compound, symmetry, system, method, remark, energy of substitution [eV]
YTi2Co3, P4/mmm, "Hf substituting for Ti, 1 in 8", AM05, doubtful: it includes the strain energy of another functional's geometry, 0.89
Sn₃PO₄F₃, No. 146, "Si_P, 1/4 substitution", r²SCAN+rVV10+SOC, -, 0.64